Crystal	Case	Method	Remark	Result
clean In$_{0.5}$Ga$_{0.5}$As(110)	surface In atom (bonded to 2 As, and to 2 O of the adsorbate; 0.7 Å below the adsorbate-free surface's top heavy atom) beside intact adsorbed RuO4, surface coverage 0.69 nm⁻²	PBEsol ΔSCF on r2SCAN+rVV10 geometries	its lab check passed, but had no case like this; the alloy is an ordered stand-in; a bond of the surface opens	core-level In 3d5/2 binding-energy shift (relative to the substrate's own line) 0.39 eV
clean InP(110)	In atom (in C2H6In; bonded to 2 C, and to 2 P of the surface) of the adsorbed product of the step InMe3 → InMe2* + Me*, surface coverage 0.68 nm⁻²	PBEsol ΔSCF on r2SCAN+rVV10 geometries	its lab check passed, but had no case like this; the product may have lower forms	core-level In 3d5/2 binding-energy shift (relative to the substrate's own line) 0.15 eV
clean InAs(110)	surface In atom (bonded to 3 As, and to S of the adsorbate; 0.2 Å below the adsorbate-free surface's top heavy atom) beside the adsorbed product of the step H2S → SH* + H* (H2S dissociates at a bond to H), surface coverage 0.64 nm⁻²	r2SCAN ΔSCF on r2SCAN+rVV10 geometries	its lab check passed, but had no case like this; the product may have lower forms	core-level In 3d5/2 binding-energy shift (relative to the substrate's own line) -0.06 eV; initial-state part of the In 3d5/2 shift (relative to the substrate's own line) -0.33 eV; final-state (screening) part of the In 3d5/2 shift (relative to the substrate's own line) 0.27 eV
clean, dimerized Si$_{0.5}$Ge$_{0.5}$(100) with p(2x2) dimer buckling	In atom (in CH3In; bonded to C, and to Si and Ge of the surface) of reacted InMe3 (split into CH3In (on Ge and Si), CH3 (on Ge) and CH3 (on Si)), surface coverage 0.82 nm⁻²	r2SCAN ΔSCF on r2SCAN+rVV10 geometries	not checked against measurements; one random arrangement of the alloy; other products may be lower	core-level In 3d5/2 binding-energy shift (relative to In bonded to 3 C in gaseous InMe3) -1.16 eV; initial-state part of the In 3d5/2 shift (relative to In bonded to 3 C in gaseous InMe3) 1.52 eV; final-state (screening) part of the In 3d5/2 shift (relative to In bonded to 3 C in gaseous InMe3) -2.68 eV
hydroxylated bixbyite In2O3(111), with 3.4 bridging OH per nm²	surface In atom (bonded to 5 O, and to N of the adsorbate; 1.6 Å below the adsorbate-free surface's top heavy atom) beside the adsorbed product of the step O-H* + ZrCp(NMe2)3 → O-Zr(C5H5)(NMe2)2* + HNMe2, coverage 0.56 per nm²	HSE06 ΔSCF on r2SCAN+rVV10 geometries	its lab check passed, but had no case like this; the product may have lower forms	core-level In 3d5/2 binding-energy shift (relative to the substrate's own line) 0.22 eV
hydroxylated wurtzite ZnO(0001), with 5.6 bridging OH per nm²	In atom (bonded to 2 O of the surface) of the adsorbed product of the step O-H* + InCp → O-In* + CpH, coverage 0.92 per nm²	PBEsol ΔSCF on r2SCAN+rVV10 geometries	not checked against measurements; the slab has an unscreened polarization field; the product may have lower forms	core-level In 3d5/2 binding-energy shift (relative to In bonded to 5 C in gaseous InCp) -2.87 eV